| crystal | case | theory | remark | result |
|---|---|---|---|---|
| CCHCHCCHCC* → CCHCHC* + CHCC* on Mo(110) | - | harmonic transition-state theory on rev-vdW-DF2 | this method missed its lab check on barriers | base-10 logarithm of the forward reaction rate constant in s⁻¹ at 200 °C 2.8; base-10 logarithm of the forward reaction rate constant in s⁻¹ at 300 °C 4.7; base-10 logarithm of the forward reaction rate constant in s⁻¹ at 400 °C 6.0; log10(k_rev/s⁻¹) at 300 °C, per site at unit coverages 2.3 |
| the reaction CH3CCHC(CH2)O* → CH3CCHCCH2* + O* on Co/Si-terminated CoSi(100) | - | harmonic transition-state theory on optB88-vdW//rev-vdW-DF2 | the same calculation in rev-vdW-DF2 missed its lab check on barriers | base-10 logarithm of the forward reaction rate constant in s⁻¹ at 200 °C 3.2; base-10 logarithm of the forward reaction rate constant in s⁻¹ at 300 °C 4.9; base-10 logarithm of the forward reaction rate constant in s⁻¹ at 400 °C 6.0; log10(k_rev/s⁻¹) at 300 °C, per site at unit coverages 1.1 |
| c-[C(CH)CHCHCHCH]* + O* → c-[C(C)CHCHCHCH]* + OH* on Rh(211) | - | harmonic transition-state theory on RPBE//rev-vdW-DF2 | - | common logarithm of the rate constant of the forward reaction in s⁻¹ per site, at 200 °C and unit coverages 4.1; common logarithm of the rate constant of the forward reaction in s⁻¹ per site, at 300 °C and unit coverages 5.6; common logarithm of the rate constant of the forward reaction in s⁻¹ per site, at 400 °C and unit coverages 6.7; log10(k_rev/s⁻¹) at 300 °C, per site at unit coverages 1.0 |
| dissociation of adsorbed C2H5 into adsorbed CH3CH and H on Ir(211) | - | harmonic transition-state theory on r2SCAN+rVV10//rev-vdW-DF2 | the same calculation in rev-vdW-DF2 missed its lab check on barriers | base-10 logarithm of the forward reaction rate constant in s⁻¹ at 200 °C 12.6; base-10 logarithm of the forward reaction rate constant in s⁻¹ at 300 °C 12.7; base-10 logarithm of the forward reaction rate constant in s⁻¹ at 400 °C 12.8; log10(k_rev/s⁻¹) at 300 °C, per site at unit coverages 7.0 |
| dissociation of adsorbed CH3CH2CH2CH2 into adsorbed CH3CH2CHCH2 and H on Ru(0001) | - | harmonic transition-state theory on optB88-vdW//rev-vdW-DF2 | the same calculation in rev-vdW-DF2 missed its lab check on barriers | base-10 logarithm of the forward reaction rate constant in s⁻¹ at 200 °C 11.6; base-10 logarithm of the forward reaction rate constant in s⁻¹ at 300 °C 11.8; base-10 logarithm of the forward reaction rate constant in s⁻¹ at 400 °C 12.0; log10(k_rev/s⁻¹) at 300 °C, per site at unit coverages 7.3 |
| loss of a C atom from CNH* to the Si-terminated NiSi2(111) surface, leaving NH* + C* | - | harmonic transition-state theory on rev-vdW-DF2 | this method missed its lab check on barriers; the surface itself rearranges | base-10 logarithm of the forward reaction rate constant in s⁻¹ at 200 °C -5.2; base-10 logarithm of the forward reaction rate constant in s⁻¹ at 300 °C -2.0; base-10 logarithm of the forward reaction rate constant in s⁻¹ at 400 °C 0.2 |
| reaction Cu(hfac)2* → Cu(hfac)* + hfac* on Al-terminated θ-CuAl2(001) precovered with 3.8 CH3 per nm² | 1.83 nm² cell, hfac: hexafluoroacetylacetonate | harmonic transition-state theory on RPBE//rev-vdW-DF2 | the surface itself rearranges; it may split as it lands; the saddle has no imaginary mode on a rigid slab; the search may have missed a lower arrangement of the layer; may be too fast, as any rise to the separated fragments isn't counted | base-10 logarithm of the forward reaction rate constant in s⁻¹ at 200 °C 10.8; base-10 logarithm of the forward reaction rate constant in s⁻¹ at 300 °C 11.1; base-10 logarithm of the forward reaction rate constant in s⁻¹ at 400 °C 11.3 |
| Al(C2H5)2Cl* → Al(C2H5)Cl* + C2H5* on Al-terminated γ-TiAl(110) | - | harmonic transition-state theory on RPBE//rev-vdW-DF2 | - | base-10 logarithm of the forward reaction rate constant in s⁻¹ at 200 °C 11.7; base-10 logarithm of the forward reaction rate constant in s⁻¹ at 300 °C 11.9; base-10 logarithm of the forward reaction rate constant in s⁻¹ at 400 °C 12.0; log10(k_rev/s⁻¹) at 300 °C, per site at unit coverages 9.0; log10 of the reaction probability per gas-surface collision at 300 °C -3.0 |
| dissociation of adsorbed AlH3I into adsorbed AlH3 and I on Cu(111) | - | harmonic transition-state theory on RPBE//rev-vdW-DF2 | a bond is so stretched that an adsorbate may be little more than its pieces | base-10 logarithm of the forward reaction rate constant in s⁻¹ at 200 °C 10.7; base-10 logarithm of the forward reaction rate constant in s⁻¹ at 300 °C 11.1; base-10 logarithm of the forward reaction rate constant in s⁻¹ at 400 °C 11.3 |
| reaction tmm* → CH2C(CH)CH2* + H* on Mo/N-terminated β-Mo2N(001) | tmm: trimethylenemethane | harmonic transition-state theory on r2SCAN+rVV10//rev-vdW-DF2 | the same calculation in rev-vdW-DF2 missed its lab check on barriers; the program warned about an electronic state | base-10 logarithm of the forward reaction rate constant in s⁻¹ at 200 °C 7.5; base-10 logarithm of the forward reaction rate constant in s⁻¹ at 300 °C 8.4; base-10 logarithm of the forward reaction rate constant in s⁻¹ at 400 °C 9.1; log10(k_rev/s⁻¹) at 300 °C, per site at unit coverages 7.0 |
| decomposition of adsorbed SiClN(CH3)2 to adsorbed SiN(CH3)2 and adsorbed Cl on the silicon-terminated (10-11) face of hexagonal MoSi2 | - | harmonic transition-state theory on rev-vdW-DF2 | this method missed its lab check on barriers | base-10 logarithm of the forward reaction rate constant in s⁻¹ at 200 °C 7.8; base-10 logarithm of the forward reaction rate constant in s⁻¹ at 300 °C 8.8; base-10 logarithm of the forward reaction rate constant in s⁻¹ at 400 °C 9.6; log10(k_rev/s⁻¹) at 300 °C, per site at unit coverages 5.5 |
| CH2(a) → CH(a) + H(a) step on the C49-TiSi2(021) slab terminated by Si (bulk cell with a < c < b) | - | harmonic transition-state theory on RPBE//rev-vdW-DF2 | - | base-10 logarithm of the forward reaction rate constant in s⁻¹ at 200 °C 4.9; base-10 logarithm of the forward reaction rate constant in s⁻¹ at 300 °C 6.3; base-10 logarithm of the forward reaction rate constant in s⁻¹ at 400 °C 7.3; log10(k_rev/s⁻¹) at 300 °C, per site at unit coverages 3.5 |
| decomposition of chemisorbed or physisorbed CH3N(CH)CH2CH2N(CH3)CH3 to surface-bound CH3N(C)CH2CH2N(CH3)CH3 and H on Al/Ni-terminated NiAl(110) | - | harmonic transition-state theory on r2SCAN+rVV10//rev-vdW-DF2 | the same calculation in rev-vdW-DF2 missed its lab check on barriers | base-10 logarithm of the forward reaction rate constant in s⁻¹ at 200 °C 7.3; base-10 logarithm of the forward reaction rate constant in s⁻¹ at 300 °C 8.5; base-10 logarithm of the forward reaction rate constant in s⁻¹ at 400 °C 9.4; log10(k_rev/s⁻¹) at 300 °C, per site at unit coverages 5.0 |
| dissociation of adsorbed CH3C(CH3)OH into adsorbed CH3C(CH2)OH and H on Co(0001) | - | harmonic transition-state theory on rev-vdW-DF2 | this method missed its lab check on barriers | base-10 logarithm of the forward reaction rate constant in s⁻¹ at 200 °C 9.5; base-10 logarithm of the forward reaction rate constant in s⁻¹ at 300 °C 10.1; base-10 logarithm of the forward reaction rate constant in s⁻¹ at 400 °C 10.5; log10(k_rev/s⁻¹) at 300 °C, per site at unit coverages 4.3 |
| decomposition of adsorbed CHCHC to adsorbed C2H2 and adsorbed atomic carbon on the Pt(111) surface | - | harmonic transition-state theory on optB88-vdW//rev-vdW-DF2 | the same calculation in rev-vdW-DF2 missed its lab check on barriers | base-10 logarithm of the forward reaction rate constant in s⁻¹ at 200 °C 0.2; base-10 logarithm of the forward reaction rate constant in s⁻¹ at 300 °C 2.5; base-10 logarithm of the forward reaction rate constant in s⁻¹ at 400 °C 4.1; log10(k_rev/s⁻¹) at 300 °C, per site at unit coverages 1.4 |
| reaction Ti(N(CH3)2)* + H* → Ti* + HN(CH3)2* on N/Ti-terminated TiN(100) | - | harmonic transition-state theory on rev-vdW-DF2 | this method missed its lab check on barriers; the saddle is only one stage's, and another may be higher; DFT didn't follow the whole path | common logarithm of the rate constant of the forward reaction in s⁻¹ per site, at 200 °C and unit coverages -1.2; common logarithm of the rate constant of the forward reaction in s⁻¹ per site, at 300 °C and unit coverages 1.5; common logarithm of the rate constant of the forward reaction in s⁻¹ per site, at 400 °C and unit coverages 3.4; log10(k_rev/s⁻¹) at 300 °C, per site at unit coverages 7.9 |